1. hydrogen interstitial (H_i) in amorphous Ga-Sn oxide with Ga:Sn = 1:1, mean over sites: r2SCAN + transition-state theory (remark: a learned potential made the glass; not checked against measurements; in r2SCAN it would probably ionise first at some sites) log10 k_hop(100 °C) in s⁻¹, minimum-Ea H migration between metal cations, defect charge -1 -2.1, log10 k_hop(250 °C) in s⁻¹, minimum-Ea H migration between metal cations, defect charge -1 2.1, log10 k_hop(400 °C) in s⁻¹, minimum-Ea H migration between metal cations, defect charge -1 4.5